Computed values

CoLaPoO6 in P312, #149, neutral La interstitial (La_{i}), 27-atom cell | DFT (r2SCAN) | largest displacement magnitude among host-lattice atoms 0.473 angstrom
Ta5BGe3 in P6_3/mcm, #193, neutral Ta vacancy (V_{Ta}) (17-fold site), 36-atom cell | DFT (r2SCAN) | largest displacement magnitude among host-lattice atoms 0.291 angstrom
rubidium hydrosulfide (RbHS) in R3m, #160, neutral Rb interstitial (Rb_{i}), 36-atom cell | DFT-PBEsol | largest displacement magnitude among host-lattice atoms 2.043 angstrom
La6SnP2Se3 in P-1, neutral Se interstitial, 36-atom cell | DFT (r2SCAN) | largest displacement magnitude among host-lattice atoms 2.725 angstrom
Sn5Ag6 in C2/c, #15, neutral Ag interstitial (Ag_{i}), 44-atom cell | DFT (r2SCAN) | largest displacement magnitude among host-lattice atoms 0.446 angstrom
InScRb2Cl6 in R-3, #148, neutral H interstitial (H_{i}), 30-atom cell | hybrid DFT (HSE06) | largest displacement magnitude among host-lattice atoms 1.248 angstrom
CsScUSe5 in Cmcm, neutral Se vacancy (5-fold site), 32-atom cell | DFT-PBEsol | largest displacement magnitude among host-lattice atoms 1.143 angstrom
Ga6Hf10C in P-31m, #162, neutral Ga interstitial (Ga_{i}), 34-atom cell | DFT (r2SCAN) | largest displacement magnitude among host-lattice atoms 2.800 angstrom
Sr3Rh2Cu in R-3c, neutral Rh interstitial, 24-atom cell | DFT (r2SCAN) | largest displacement magnitude among host-lattice atoms 0.342 angstrom
TiZrSi2Se2 in P4mm, #99, neutral Se interstitial (Se_{i}), 48-atom cell | DFT (r2SCAN) | largest displacement magnitude among host-lattice atoms 2.222 angstrom
Al2Ga5InN8 in P3m1, #156, neutral Al interstitial (Al_{i}), 48-atom cell | DFT (r2SCAN) | largest displacement magnitude among host-lattice atoms 0.844 angstrom
Sn4In2CuAu in P3m1, #156, neutral In-on-Cu antisite (In_{Cu}), 32-atom cell | DFT-PBEsol (remark: doubtful: the cell, or its vacuum, may be too small for this result) | largest displacement magnitude among host-lattice atoms 0.991 angstrom